DFT results

r2SCAN predicts that a neutral Ga-on-In antisite (site 3 of 3) in In3Ga5Sb8 (space group Pmm2) (32-atom cell) has a mean outward displacement of first-shell atoms from the defect site of -0.125 Å and a maximum host-atom displacement of 0.129 Å.